Simulation summary

Task: estimate the GAM result for ZrMoSi (No. 62).
Answer: near-Fermi-level density of states (DOS, window half-width ≈ 0.4 eV) 0.474 states/eV per atom

Task: estimate the LC-ωPBE result for Sr3AsClBr2 (P4/mmm) (+1% biaxial strain in the (001) plane).
Answer: calculated min. direct gap 7.120 eV

Task: estimate the PBEsol result for La6Pt2Au (No. 162).
Answer: mean atomic volume 33.5 Å³ per atom

Q: What does HSE06 give for Pt2In3 (No. 164)?
A: The near-Fermi-level density of states (DOS, window half-width ≈ 0.2 eV) is 0.201 states/eV per atom.